DFT results

1. rhombohedral InGa2AlO6 (R3): PBE+D3(BJ) me* 0.26 m_0